Crystal & Space group & Case & Theory & Remark & Highest zone-center phonon [cm-1] & observed \\
\hline
Cd$_{5}$HgS$_{4}$Te$_{2}$ & P3m1 & - & DFT-r2SCAN & without LO-TO splitting & 287 & - \\
Rb$_{2}$Na$_{2}$HfTe$_{4}$ & C222 & on the lattice of Cs2Na2HfTe4 & DFT-PBEsol & without LO-TO splitting & 216 & - \\
TiCrRu5Ir intermetallic & Amm2, #38 & at 16 GPa & DFT-HSE06 & without LO-TO splitting & 269 & - \\
α-beryllium oxide & - & +2% uniaxial strain along [1-100], other dimensions held & DFT-r2SCAN & without LO-TO splitting & 883 & unstrained BeO (bromellite, P63mc): highest zone-centre phonon 1097 cm⁻¹ (Raman) \\
Ru$_{4}$RhPt & P-6m2 & - & PET-MAD-S 1.6 (machine-learned potential) & without LO-TO splitting & 259 & - \\
Rb$_{2}$MnI$_{5}$Br & I4mm & - & DFT-PBEsol & without LO-TO splitting & 242 & - \\
tungsten (W) & Pm-3n & -0.75% biaxial strain in the (001) plane & spline MEAM (force field) & without LO-TO splitting & 258 & - \\
Li$_{2}$ZnThTe$_{4}$ & P2/m & - & DFT-HSE06 & without LO-TO splitting & 281 & - \\
ScGa$_{4}$AlN$_{6}$ & P3m1 & - & DFT-PBEsol & without LO-TO splitting & 756 & - \\
SnB$_{2}$Se$_{4}$ & I422 & - & DFT-PBEsol & without LO-TO splitting & 693 & - \\
AgHf$_{2}$Ti & P4/mmm & - & MACE-MPA-0 (machine-learned potential) & without LO-TO splitting & 201 & - \\
NaLi$_{2}$P & R3m & - & DFT-PBEsol & without LO-TO splitting & 477 & - \\
Ba2NF & R-3m & +1.6% biaxial strain in the (0001) plane & DFT-r2SCAN & without LO-TO splitting & 375 & - \\
AgCuCdSnSeS$_{3}$ & P1 & +3% biaxial strain in the (010) plane, other dimensions held & DFT-PBEsol & without LO-TO splitting & 283 & - \\
BeHgZn3S5 (beryllium mercury zinc sulfide) & R3m & - & DFT-HSE06 & without LO-TO splitting & 605 & - \\
MgNbNi$_{2}$ & P4/mmm & - & DFT-r2SCAN & without LO-TO splitting & 291 & - \\